Calculated properties

Ga7N5As2 [R3m, no. 160]
functional: PET-MAD-S 1.6 (machine-learned potential)
volume: 14.6 Å³ per atom